Compound, System, Theory, Remark, Length of the longest Ta-F bond within the adsorbed species [Å]
TaF5 on Si-terminated TaSi2(10-12) with 6.5 preadsorbed CH3 per nm², 1.53 nm² surface supercell, rev-vdW-DF2, the surface itself rearranges, 1.90